Fe$_5$Si$_7$ (space group I4mm, tetragonal)
functional: PBEsol+DMFT
computed bandgap: 0.00 eV

Sn$_3$AgAu$_4$Eu$_2$ (space group P$\bar{4}$m2, tetragonal)
functional: PBEsol+SOC
computed bandgap: 0.00 eV

4H-Ag (space group P63/mmc), -3% uniaxial strain along [0001]
functional: AM05
computed bandgap: 0.00 eV
measured: unstrained Ag (Fm-3m): band gap = 0 eV (a metal, no gap)

BiAgCa$_2$Se$_4$ (space group P2/m, monoclinic)
functional: AM05
computed bandgap: 0.65 eV

C28H16S2 (space group P21/c)
functional: LDA
computed bandgap: 1.80 eV

Sn$_2$NiBa (space group Cmcm, orthorhombic)
functional: HSE06
computed bandgap: 0.00 eV

Pu2C3-type diyttrium tricarbide, uniaxial strain ∥ [110]: -1%
functional: mBEEF
computed bandgap: 0.00 eV
measured: unstrained Y2C3 (Pu2C3 type, I-43d): band gap = 0 eV (a metal, no gap)

Zr$_3$Y$_5$N$_8$ (space group R$\bar{3}$m, rhombohedral)
functional: HSE06
computed bandgap: 0.00 eV

InAuPdZr (space group F$\bar{4}$3m, cubic), (111) plane strained biaxially by +1%
functional: HSE06
computed bandgap: 0.00 eV

Al$_6$CuNiIr$_2$ (space group Amm2, orthorhombic), at 10 GPa
functional: r2SCAN
computed bandgap: 0.00 eV

BaGe$_2$As$_2$ (space group P4$_2$mc, tetragonal), applied [001]–[100] shear of +4.5%
functional: HSE06
computed bandgap: 0.72 eV

silver orthovanadate (space group Imm2, orthorhombic)
functional: r²SCANh
computed bandgap: 1.49 eV